[r²SCAN+U] orthorhombic SrV₁₀O₁₅ (Cmce): ΔG(*OH) = -1.61 eV, overpotential for water oxidation to O₂ = 1.89 V, free energy change from *OH to *O = 0.29 eV, absolute difference between 1.6 eV and the free energy change of the OH-to-O step = 1.31 eV
[r²SCAN+U] MgV2O5 (Cmcm): ΔG(*OH) = -0.41 eV, overpotential for water oxidation to O₂ = 1.49 V, free energy change from *OH to *O = 0.81 eV, absolute difference between 1.6 eV and the free energy change of the OH-to-O step = 0.79 eV